Within HSE06+rVV10 on r²SCAN+rVV10 geometries, 1T-HfSe$_{2}$ monolayer, free-standing, with adjacent upper-face and lower-face Se vacancies at minimum separation and one In atom (initial adsorption site, periodic layer of 46 atoms per supercell) is found to have an ε$_{HOMO}$ relative to E$_{vac}$ on the atom's side of -4.83 eV and an E$_{LUMO}$ vs. vacuum level on the side with the atom of -4.56 eV.
Within HSE06+rVV10 on r²SCAN+rVV10 geometries, single Ir atom on a freestanding hexagonal-phase SiO$_{2}$ bilayer, pristine (initial adsorption site, periodic layer of 84 atoms per supercell) is found to have an ε$_{HOMO}$ relative to E$_{vac}$ on the atom's side of -5.50 eV and an E$_{LUMO}$ vs. vacuum level on the side with the atom of -3.38 eV.
Within r²SCAN+rVV10, single K adatom on freestanding single-layer h-BN with an B-centred tetravacancy (central B and its three neighbours removed) (initial adsorption site, periodic layer of 68 atoms per supercell) is found to have an ε$_{HOMO}$ relative to E$_{vac}$ on the atom's side of -2.04 eV and an E$_{LUMO}$ vs. vacuum level on the side with the atom of -1.72 eV.
Within HSE06+rVV10 on r²SCAN+rVV10 geometries, Ru adatom on a free-standing 1H-MoSe$_{2}$ monolayer containing a single top-layer Se vacancy (where the adatom comes to rest from above, 2D periodic sheet model with 80 atoms) is found to have an ε$_{HOMO}$ relative to E$_{vac}$ on the atom's side of -5.46 eV and an E$_{LUMO}$ vs. vacuum level on the side with the atom of -3.86 eV.
Within HSE06+rVV10 on r²SCAN+rVV10 geometries, a single Ag atom on unsupported pristine monolayer hexagonal BN at 4% equibiaxial tensile strain (initial adsorption site, periodic layer of 72 atoms per supercell) is found to have an ε$_{HOMO}$ relative to E$_{vac}$ on the atom's side of -4.52 eV and an E$_{LUMO}$ vs. vacuum level on the side with the atom of -2.99 eV.
free-standing monolayer h-BN with a six-atom hole (one ring) (supercell containing 66 atoms, periodic in-plane) was studied in HSE06+rVV10 on r²SCAN+rVV10 geometries, where its ε$_{HOMO}$ relative to E$_{vac}$ equals -6.14 eV and its energy of the lowest unoccupied state referenced to the vacuum level equals -2.23 eV.
Within r²SCAN+rVV10, free-standing pristine monolayer 1H-MoSe2 is found to have an ε$_{HOMO}$ relative to E$_{vac}$ of -5.58 eV and an energy of the lowest unoccupied state referenced to the vacuum level of -4.01 eV.
lone gold atom on a free-standing one-layer 1T-SnS$_{2}$ membrane with one missing S atom in the top face (where the adatom comes to rest from above, 2D periodic sheet model with 47 atoms) was studied in HSE06+rVV10 on r²SCAN+rVV10 geometries (remark: the spin state depends on the k-mesh), where its ε$_{HOMO}$ relative to E$_{vac}$ on the atom's side equals -5.19 eV and its E$_{LUMO}$ vs. vacuum level on the side with the atom equals -4.88 eV.
lone Sn atom on a substrate-free pristine 1H-MoS$_{2}$ single layer (initial adsorption site, periodic layer of 81 atoms per supercell) was studied in r²SCAN+rVV10, where its ε$_{HOMO}$ relative to E$_{vac}$ on the atom's side equals -4.80 eV and its E$_{LUMO}$ vs. vacuum level on the side with the atom equals -4.25 eV.
Within HSE06+rVV10 on r²SCAN+rVV10 geometries, 1T-SnS$_{2}$ monolayer, free-standing, with adjacent upper-face and lower-face S vacancies at minimum separation and one Ru atom (initial adsorption site, periodic layer of 46 atoms per supercell) is found to have an ε$_{HOMO}$ relative to E$_{vac}$ on the atom's side of -6.35 eV and an E$_{LUMO}$ vs. vacuum level on the side with the atom of -5.18 eV.
Within HSE06+rVV10 on r²SCAN+rVV10 geometries, one Rh atom on free-standing monolayer h-BN with a six-atom hole (one ring) whose 6 rim atoms each carry one H (where it lands, in a periodic sheet of 72 atoms) is found to have an ε$_{HOMO}$ relative to E$_{vac}$ on the atom's side of -5.00 eV and an E$_{LUMO}$ vs. vacuum level on the side with the atom of -2.39 eV.
Within r²SCAN+rVV10, one Au atom on free-standing single-layer 1H-MoS$_{2}$ with 2 S vacancies at nearest separation across the two faces, at +2% (tensile) biaxial strain (initial adsorption site, periodic layer of 79 atoms per supercell) is found to have an ε$_{HOMO}$ relative to E$_{vac}$ on the atom's side of -5.28 eV and an E$_{LUMO}$ vs. vacuum level on the side with the atom of -4.78 eV.